Simulation summary

We ran r2SCAN+rVV10 on a surface Ir atom (bonded to 9 Ir, and to Ru of the adsorbate; level with the adsorbate-free surface's top heavy atom; one of 4 alike) beside the adsorbed product of the step Ru(EtCp)2 → Ru(EtCp)* + EtCp* on clean (111) surface of iridium (coverage 0.98 per nm²) (remark: the product may have lower forms) and found that its min. Ir-Ir bond distance is 2.70 Å, its maximum Ir–Ir bond length is 2.73 Å and its Ir–Ru bond length to the adsorbate is 3.17 Å.
When the reaction Sb(CH3)3(g) → Sb(CH3)2* + CH3* (dissociative adsorption) at the two atoms of one dimer (bare As and bare As) on clean InAs(001)(2×4)-β2 (the dimer is a top one, 2.96 nm² cell) is calculated with rev-vdW-DF2//r2SCAN+rVV10 (remark: r2SCAN+rVV10 missed its lab check on barriers; a higher saddle may lie on the way; the adsorbed state is at another site; the saddle covers only part of the step), the transition-state energy relative to the adsorbed state is 2.26 eV.
When the protolysis transition state (MoBr₄ + (CH₃)₃CNH₂ → Mo((CH₃)₃CNH)Br₃ + HBr, gas phase) (triplet path) is calculated with ωB97X-D3(BJ), the length of the developing hydrogen–bromine bond is 1.55 Å and the MBO(H···Br) for the bond being formed is 0.74.
When the gas-phase abstraction Rh(MeCp)(chd) + CH3 → Rh(cyclo[CH2CHCHCHCHCH])(MeCp) + CH4 (chd: 1,3-cyclohexadiene) is calculated with ωB97X-D3(BJ), the length of the reacting C–H bond in the first reactant is 1.11 Å, the Mayer bond order (MBO) of the reactive C–H bond in the first reactant is 0.94, the net charge on the Rh atom in reactant 1 by Hirshfeld partitioning is 0.33 e and the Hirshfeld charge q(C) at the first reactant's reaction site is -0.08 e.
When an N atom (in C9H17N2Zr; bonded to 2 C and Zr; accepting an H bond from N; one of 2 alike) of the adsorbed product of the step N-H* + ZrCp(NMe2)3 → N-Zr(C5H5)(NMe2)2* + HNMe2 on NH₂/H-terminated AlN(10-10) (one NH₂ on each top-layer Al, one H on each top-layer N) (coverage 1.08 per nm²) is calculated with PBEsol ΔSCF on r2SCAN+rVV10 geometries (remark: its lab check passed, but had no case like this; the product may have lower forms), the E_B(N 1s) (adsorbate-free surface E_vac = 0, calibrated to one experimental line) is 401.42 eV and the E_B(N 1s) − E_B(substrate N 1s) is 0.48 eV.
When the (0001) twin boundary in WC-type TaN (pulled along its normal at 0 K with the lateral lattice held, 16-site bicrystal 2.9 Å across at its narrowest with boundaries 11 Å apart, 520 eV cutoff, strain counted from the clean bicrystal's length, tension positive) is calculated with PBEsol, the normal stress σ at a strain of 0% is 0.9 GPa, the normal stress σ at a strain of 3% is 23.1 GPa, the normal stress σ at a strain of 6% is 42.0 GPa, the normal stress σ at a strain of 9% is 57.8 GPa, the normal stress σ at a strain of 12% is 71.0 GPa and the normal stress σ at a strain of 15% is 82.0 GPa.
We ran r2SCAN+rVV10 on the reaction 1/2 Cl2(g) → Cl(surface) on initially bare 4H-SiC(11-20) after adsorption of 14.9 Cl per nm² (1.07 nm² cell) (remark: this method missed its lab check on metals; a rebuilt layer, which a real surface needn't reach) and found that its integral reaction energy at this coverage, averaged from zero coverage is -1.93 eV and its mean energy of reaction for raising the coverage from 11.2 per nm² to this value is -1.64 eV.
We ran r2SCAN molecular dynamics on the recoil ejection of F from the surface of hydroxylated monoclinic HfO2(001), with 7.6 bridging OH per nm², then modified (added HF: 0.9 per nm²) (kick along the outward normal to the F atom, which has 1 F-Hf bond to the surface and lies 0.08 Å below the highest atom, 1.06 nm² cell at 0 K) (remark: not checked against measurements; the fragment may still share charge with the slab where its flight was stopped) and found that its recoil energy threshold is 8.28 eV and its threshold recoil energy normalized to the frozen-atom removal energy is 1.15.
We ran r2SCAN+rVV10//rev-vdW-DF2 on the reaction Zr(CH3)2Cp2(g) + 2 SiH3CH3(g) → ZrSi2(s) + CpH(g) + 9/2 C2H4(g) + 2 H2(g) (remark: this method missed its lab check, putting depositions too far uphill) and found that its electronic reaction energy ΔE_r is 3.46 eV, its reaction free energy at 200 °C with each gas at 1 bar is 0.49 eV, its reaction free energy at 300 °C with each gas at 1 bar is -0.11 eV and its reaction free energy at 400 °C with each gas at 1 bar is -0.70 eV.
When a magnesium-on-silicon substitution adjacent to a sodium interstitial in α-quartz SiO₂ (#154) (charge -1) is calculated with r2SCAN, the net Bader charge of one oxygen atom located 1.6 Å from the centre of the defect is -1.61 e, the net Bader charge of one oxygen atom located 1.7 Å from the centre of the defect is -1.60 e, the net Bader charge of one oxygen atom located 1.9 Å from the centre of the defect is -1.60 e, the net Bader charge of one silicon atom located 2.8 Å from the centre of the defect is 3.23 e, the net Bader charge of one oxygen atom located 2.9 Å from the centre of the defect is -1.64 e and the net Bader charge of one silicon atom located 2.9 Å from the centre of the defect is 3.23 e.
When a Si atom (bonded to 4 O at 1.58 to 1.68 Å; 2.8 Å from the defect's centre; 1.5 Å into the amorphous SiO2 from the SiO2/HfO2 interface nearest the channel's upper face) at an O vacancy (charge +2; 0.6 Å into the amorphous SiO2 from the SiO2/HfO2 interface nearest the channel's upper face) in a stack of (110) silicon with HfO₂ over an interlayer of SiO₂ is calculated with PBEsol ΔSCF on HSE06 geometries (remark: atoms' shifts narrowly missed their lab check; one small model of the interface; includes a wider rearrangement of the stack; the frozen core made Si's shifts 12% too large in test molecules; includes this model's interface dipole), the binding-energy shift of the Si 2p photoemission line from its mean position in the defect-free Si interior is 4.20 eV, the initial-state (IS) core-level shift ΔE_IS of Si 2p, with the mean binding energy inside the defect-free silicon taken as zero is 2.25 eV and the total minus initial-state Si 2p binding energy shift, both relative to the interior average of the defect-free Si is 1.95 eV.
We ran rev-vdW-DF2 on gaseous GaC9H22NO2, the monomer of Ga2(C7H16NO2)2(Me)4 (C7H16NO2 has SMILES COCCNCC(C)(C)[O-]) (from the crystal with space group P-1, 2 formula units per primitive cell, hypothetical packing copied from the Al analogue) and found that its net dipole moment is 6.05 D.
When the gas-phase dissociative electron attachment e⁻ + BMe2(NC4H8) → BMe(NC4H8) + CH3⁻ (ligand: pyrrolidino) is calculated with CCSD(T)//ωB97X-D3(BJ) (remark: not checked against measurements), the 0 K thermochemical threshold energy is 4.34 eV.
We ran RPBE//r2SCAN+rVV10 on the reaction 1/2 Br2(g) → Br(surface) on Br-adsorbed Si(111) (θ = 7.8 Br/nm², clean starting surface: 2×2 with adatoms and rest atoms) (1.53 nm² cell) (remark: r2SCAN+rVV10 missed its lab check on metals; a rebuilt layer, which a real surface needn't reach) and found that its integral reaction energy at this coverage, averaged from zero coverage is -1.75 eV and its mean energy of reaction for raising the coverage from 5.2 per nm² to this value is -1.51 eV.
We ran BEEF-vdW on rescaled rev-vdW-DF2 geometries on N diffusing inward at the Si-terminated hexagonal MoSi₂(10-11) surface (the most weakly bound atom of an adsorbed layer of 5.6 N atoms/nm² (4 per cell), with the others left on the surface, from its most stable site on the surface to that up to 2.15 Å deep) (remark: not checked against measurements; the layer reconstructs the surface, and other reconstructions may be lower; metastable, as a structure with another adatom moved lies lower; a whole plane shifted sideways, so it may depend on the slab's size; a lower route may have been missed; the saddle leads to a state with another adatom moved) and found that its overall activation energy (no ZPE) is 1.14 eV.
When a nitrogen-on-oxygen substitution adjacent to an oxygen vacancy in rocksalt MgO (charge +2, spin 1/2, about C2 symmetry, nucleus: N with 6 Mg at 2.07 to 2.22 Å, part of the defect and with the most spin) is calculated with PBEsol on HSE06 geometries, the isotropic ¹⁴N hfcc is 12.1 MHz, the axial part b of the ¹⁴N hyperfine interaction (A∥ = a_iso + 2b) is 31.0 MHz, the ¹⁴N NQCC is 5.50 MHz and the local spin population from Voronoi analysis is 0.700 electrons.
We ran LC-ωPBE-D3(BJ)/SMD//B3LYP-D4 on H₂O₂/F⁻-mediated oxidation of the Ge-Ge bond of Ge(GeH₃)₃-GeH₃ (cluster model for Ge) in water (3 further explicit waters, etchant at 1 mol/L, its parts already together, one-step oxidation) (remark: this method missed its lab check) and found that its reactant-complex free energy at 25 °C, referenced to the free reactants is 19.1 kJ mol⁻¹, its ΔG‡ relative to separated reactants for 2 Ge-O bonds forming, Ge-Ge bond breaking, O-O bond breaking and H transfer, 25 °C is 186.0 kJ mol⁻¹ and its ΔG_PC relative to isolated reactants (T = 25 °C) is -306.7 kJ mol⁻¹.
We ran r2SCAN+rVV10 on layered hexagonal GaN co-doped with 12.5 cat% Li and 25 cat% Zr, held flat (stress-free, one quasi-random Ga30Zr12Li6N48 cell) (remark: not checked against measurements) and found that its total energy difference with respect to the wurtzite phase is 146.1 meV per formula unit.
When the B_C–H complex near the interface between SiO₂ and the polar faces of 4H-SiC (1.3 Å into the 4H-SiC from interface 1, the Si face, (0001), of 4H-SiC against SiO2) is calculated with TASK (remark: one site in one model; one charge is only metastable; includes a wider rearrangement of the stack; its depth differs with its charge; the same calculation in HSE06 missed its lab check), the Fermi level above the 4H-SiC VBM at which charge states +2 and +1 have equal formation energy is -2.20 eV.
We ran optB86b-vdW on r2SCAN geometries on a gold-on-titanium substitution in RuTi (#221) (remark: not checked against measurements; may not be converged with the cell's size) and found that its heat of solution of gold (references: bulk Au and bulk Ti) is 2.08 eV.
When one triplet O2 molecule in amorphous Nb2O5 (at one cell's bottleneck, in a ring of 7 Nb and 7 O atoms, centred 2.05 Å from the nearest atom of the undisturbed glass, closest contact O to O 2.31 Å) is calculated with transition-state theory on r2SCAN+rVV10 (remark: not checked against measurements; a learned potential made the glass; bonds of the glass change; the search can miss sites where the gas takes an electron or reacts; uncertain by an order of magnitude or more; a real film may be far more permeable), the log10(P in mol/m/s/Pa) for the given cell, dilute-gas regime, 25 °C is -41.0, the log10(P in mol/m/s/Pa) for the given cell, dilute-gas regime, 200 °C is -31.7 and the log10(P in mol/m/s/Pa) for the given cell, dilute-gas regime, 400 °C is -26.9.
We ran ωB97M-V with measured sublimation enthalpies on the reaction WF6(g) + 3 chd(g) → W(s) + 3 C6H6(g) + 6 HF(g) (chd: 1,3-cyclohexadiene) (remark: this method missed its lab check) and found that its reaction enthalpy ΔH at T = 298 K is 1.07 eV.
When an oxygen interstitial in NiSi₂ (#225) (under 1 bar each of H2O and H2, if no compound forms) is calculated with RPBE on rescaled r2SCAN geometries (remark: not checked against measurements), the log10 of the oxygen solubility (atoms per host atom) at 100 °C is -22.4, the log10 of the oxygen solubility (atoms per host atom) at 400 °C is -13.1 and the log10 of the oxygen solubility (atoms per host atom) at 800 °C is -8.6.
When a suspended (010)-oriented film, 0.97 nm in thickness, of HfSi₂ (#63) (6 atomic layers, both faces Si-terminated and cut 2.10 Å above the next Hf layer) is calculated with PBEsol on rescaled r2SCAN geometries (remark: not checked against measurements), the formation energy per atom relative to the bulk compound at 0 K (chemical potential of excess atoms taken from silicon in the diamond structure) is 0.380 eV per atom and the excess energy per unit nominal surface area at 0 K with diamond-structure silicon as the reference for surplus atoms is 1.85 J/m².